[HSE06 ΔSCF on r2SCAN+rVV10 geometries] α-cristobalite SiO2(101) with 4.9 single silanols per nm², C atom (in C6H18N3O3Zr; bonded to 2 H, N and O) of the adsorbed product of the step O-Zr(NMe2)3* + O3 → O-Zr(NMe2)2(NMeCH2-OOOH)* (earlier: Zr(NMe2)4 binds at O-H and loses NMe2 as HNMe2), coverage 0.61 per nm² (remark: not checked against measurements; the product may have lower forms): C 1s chemical shift relative to C bonded to 3 H and N in gaseous tetrakis(dimethylamido)zirconium, averaged over 8 such atoms = 1.86 eV
[r2SCAN ΔSCF on r2SCAN+rVV10 geometries] hydroxylated (-111) face of monoclinic-phase HfO2 bearing 2.3 terminal and 2.3 bridging OH groups per square nanometer, C atom (bonded to 3 H and N; one of 6 alike) of intact adsorbed ZrCp(NMe2)3, coverage 0.76 per nm² (remark: not checked against measurements): XPS chemical shift of C 1s relative to carbon bonded to 3 H and N in gaseous cyclopentadienyl tris(dimethylamino)zirconium = 0.06 eV, initial-state part of the C 1s shift (relative to C bonded to 3 H and N in gaseous ZrCp(NMe2)3) = 0.92 eV